Calculated properties

r²SCAN+U+rVV10 shifted to the HSE06 gap run on Tl3MnIn3Cl8 (R-3m) finished: long-wavelength index of refraction = 2.05, optical permittivity ε_opt = 4.19, refractive index at 589 nm = 2.17, long-wavelength refractive-index anisotropy = 0.001, Δn at 589 nm = 0.001, absorption threshold for vertical transitions at α = 1 μm⁻¹ = 2.74 eV
DFT (r2SCAN) run on HfSb (P6_3/mmc, no. 194) finished: L* value = 70, CIE a* = 1, CIE b* = -3, CIELAB chroma C* = 4
r²SCAN+rVV10 run on Rb2AgIrCl6 (Fm-3m, no. 225) finished: chlorine 3p occupation number per atom = 5.5, Cl 3p-band center vs. VBM (occupied states) = -3.08 eV
DFT (r2SCAN) run on MgSnMoO6 (P4_2nm, no. 102) finished: Vzz(Mg) = -0.55 ×10²¹ V/m², Mg quadrupolar asymmetry parameter ηQ = 0.47, Mg NQCC (absolute value) = 2.65 MHz, highest pure quadrupole resonance frequency of magnesium = 0.764 MHz, Vzz(Sn) = -2.91 ×10²¹ V/m², Sn quadrupolar asymmetry parameter ηQ = 0.42
DFT (r2SCAN) run on CoNiGa2 (P4/mmm, no. 123) finished: ωp = 6.19 eV, rms Fermi velocity ⟨v_F²⟩^(1/2) = 7.03 ×10⁵ m/s, bulk resistivity × electron mean free path = 9.46 ×10⁻¹⁶ Ω m², minimum unscreened plasma frequency = 5.62 eV, maximum plasma frequency = 6.45 eV, figure of merit ρλ along the optimal transport axis = 8.64 ×10⁻¹⁶ Ω m²
DFT (r2SCAN) run on SrCaFe2As2F2 (P4mm) finished: iron 3d occupation number per atom = 6.7, Fe 3d-band center vs. VBM (occupied states) = -3.00 eV, arsenic 4s occupation number per atom = 1.7, As 4s-band center vs. VBM (occupied states) = -11.49 eV, arsenic 4p occupation number per atom = 4.4, As 4p-band center vs. VBM (occupied states) = -3.34 eV
DFT (r2SCAN) run on Ba2BiZnO6 (Fm-3m, no. 225) finished: reflectance at 450 nm = 12 %, reflectance at 550 nm = 9 %, reflectance at 633 nm = 8 %, reflectance at 650 nm = 8 %
DFT (r2SCAN) run on Nd2NCl2F (Ibam) finished: average Bader charge of Nd = 2.08 e, average Bader charge of N = -1.70 e, average Bader charge of Cl = -0.81 e, average Bader charge of F = -0.85 e